Calculated properties

Task: estimate the HSE06 result for MFM-300(V) (C₁₆H₈O₁₀V₂).
Answer: ion-clamped dielectric constant 2.15, refr. index 1.47, birefringence magnitude 0.163, sub-gap reflectivity R 0.036 and clamped-ion polarisability 45.5 Å³ per formula unit

Q: What does r2SCAN give for Ag₂SO₃ (No. 14)?
A: The ion-clamped dielectric constant is 4.25, the ionic contribution to the dielectric constant is 5.27, the refr. index is 2.06, the birefringence magnitude is 0.141, the sub-gap reflectivity R is 0.120 and the clamped-ion polarisability is 10.9 Å³ per formula unit.

Task: estimate the r2SCAN result for Ga₂TiO₅ (No. 15).
Answer: ion-clamped dielectric constant 4.97, ionic contribution to the dielectric constant 63.5, refr. index 2.23, birefringence magnitude 0.143, sub-gap reflectivity R 0.145 and clamped-ion polarisability 11.0 Å³ per formula unit

Q: What does r2SCAN give for SrCF (No. 12)?
A: The ion-clamped dielectric constant is 2.71, the ionic contribution to the dielectric constant is 4.60, the refr. index is 1.65, the birefringence magnitude is 0.082, the sub-gap reflectivity R is 0.060 and the clamped-ion polarisability is 4.60 Å³ per formula unit.

Q: What does HSE06 give for CuMg₂InS₄ (No. 121)?
A: The ion-clamped dielectric constant is 4.95, the refr. index is 2.22, the birefringence magnitude is 0.069, the sub-gap reflectivity R is 0.144 and the clamped-ion polarisability is 23.8 Å³ per formula unit.

Task: estimate the r2SCAN result for high-temperature Ba₃Y(BO₃)₃.
Answer: ion-clamped dielectric constant 3.18, ionic contribution to the dielectric constant 8.27, refr. index 1.78, birefringence magnitude 0.017, sub-gap reflectivity R 0.079 and clamped-ion polarisability 23.1 Å³ per formula unit

Q: What does r2SCAN give for PoO2 (Fm-3m)?
A: The ion-clamped dielectric constant is 7.45, the refr. index is 2.73, the birefringence magnitude is 0.000, the sub-gap reflectivity R is 0.215, the clamped-ion polarisability is 6.61 Å³ per formula unit and the highest LO frequency of the IR-active modes is 519 cm-1.

Q: What does r2SCAN give for pyrite-type CdS₂ (No. 205)?
A: The ion-clamped dielectric constant is 6.64, the ionic contribution to the dielectric constant is 6.32, the refr. index is 2.58, the birefringence magnitude is 0.000, the sub-gap reflectivity R is 0.194 and the clamped-ion polarisability is 9.96 Å³ per formula unit.

Q: What does r2SCAN+U and HSE06 give for Hf₂MoO₆ (No. 2)?
A: The ion-clamped dielectric constant is 5.36, the ionic contribution to the dielectric constant is 14.7, the refr. index is 2.32, the birefringence magnitude is 0.352, the sub-gap reflectivity R is 0.157 and the clamped-ion polarisability is 14.2 Å³ per formula unit.

Task: estimate the HSE06 result for Li₂Mg₂Si₄O₁₁ (No. 2).
Answer: ion-clamped dielectric constant 2.56, refr. index 1.60, birefringence magnitude 0.015, sub-gap reflectivity R 0.053 and clamped-ion polarisability 16.6 Å³ per formula unit

Q: What does r2SCAN give for double perovskite Ba₂InNbO₆?
A: The ion-clamped dielectric constant is 4.53, the ionic contribution to the dielectric constant is 24.5, the refr. index is 2.13, the birefringence magnitude is 0.000, the sub-gap reflectivity R is 0.130 and the clamped-ion polarisability is 18.5 Å³ per formula unit.

Q: What does HSE06 give for Ho₂Te₄O₁₁ (No. 15)?
A: The ion-clamped dielectric constant is 4.22, the refr. index is 2.05, the birefringence magnitude is 0.273, the sub-gap reflectivity R is 0.119 and the clamped-ion polarisability is 30.2 Å³ per formula unit.

Task: estimate the HSE06 result for BaLaCuO₂(BO₃) (No. 100).
Answer: ion-clamped dielectric constant 4.06, refr. index 2.01, birefringence magnitude 0.137, sub-gap reflectivity R 0.113 and clamped-ion polarisability 14.1 Å³ per formula unit

Task: estimate the r2SCAN result for Na₆OSe₂ (No. 164) (remark: has imaginary modes).
Answer: ion-clamped dielectric constant 3.86, refr. index 1.96, birefringence magnitude 0.025, sub-gap reflectivity R 0.106, clamped-ion polarisability 20.9 Å³ per formula unit and highest LO frequency of the IR-active modes 439 cm-1

Q: What does HSE06 give for Gd₂Ge₂O₇ (No. 12)?
A: The ion-clamped dielectric constant is 3.21, the refr. index is 1.79, the birefringence magnitude is 0.053, the sub-gap reflectivity R is 0.080 and the clamped-ion polarisability is 16.2 Å³ per formula unit.
As measured, Gd2Ge2O7 (phase not stated) has a refractive index of 1.922.

Task: estimate the r2SCAN and r2SCAN+rVV10 result for ScSb₃S₆ (No. 11).
Answer: ion-clamped dielectric constant 9.85, ionic contribution to the dielectric constant 29.0, refr. index 3.14, birefringence magnitude 0.386, sub-gap reflectivity R 0.267 and clamped-ion polarisability 41.7 Å³ per formula unit

Q: What does HSE06 give for GaMoO₄ (No. 109)?
A: The ion-clamped dielectric constant is 5.30, the refr. index is 2.30, the birefringence magnitude is 0.071, the sub-gap reflectivity R is 0.156 and the clamped-ion polarisability is 8.96 Å³ per formula unit.

Task: estimate the HSE06 result for Cu₂MgTiSe₄ (No. 121).
Answer: ion-clamped dielectric constant 7.74, refr. index 2.78, birefringence magnitude 0.231, sub-gap reflectivity R 0.222 and clamped-ion polarisability 30.1 Å³ per formula unit

Task: estimate the HSE06 result for WO₂(SeO₃) (No. 9).
Answer: ion-clamped dielectric constant 4.10, refr. index 2.02, birefringence magnitude 0.283, sub-gap reflectivity R 0.115 and clamped-ion polarisability 11.8 Å³ per formula unit

Q: What does r2SCAN and r2SCAN+rVV10 give for Sr3PN (Pm-3m)?
A: The ion-clamped dielectric constant is 7.34, the ionic contribution to the dielectric constant is 66.2, the refr. index is 2.71, the birefringence magnitude is 0.000, the sub-gap reflectivity R is 0.212 and the clamped-ion polarisability is 20.6 Å³ per formula unit.

Task: estimate the HSE06 result for Na₂UF₆ (No. 147).
Answer: ion-clamped dielectric constant 2.29, refr. index 1.51, birefringence magnitude 0.000, sub-gap reflectivity R 0.042 and clamped-ion polarisability 8.25 Å³ per formula unit

Q: What does HSE06 give for Li₂SeO₄·H₂O (No. 4)?
A: The ion-clamped dielectric constant is 2.28, the refr. index is 1.51, the birefringence magnitude is 0.035, the sub-gap reflectivity R is 0.041 and the clamped-ion polarisability is 8.00 Å³ per formula unit.

Task: estimate the HSE06 result for CaTiTeO₆ (No. 149).
Answer: ion-clamped dielectric constant 3.67, refr. index 1.92, birefringence magnitude 0.292, sub-gap reflectivity R 0.099 and clamped-ion polarisability 13.0 Å³ per formula unit

Task: estimate the HSE06 result for InPS₄ (No. 82).
Answer: ion-clamped dielectric constant 4.87, refr. index 2.21, birefringence magnitude 0.044, sub-gap reflectivity R 0.142 and clamped-ion polarisability 20.2 Å³ per formula unit
In experiments on it, the refractive index is 2.5125 (at 508.6 nm, along c).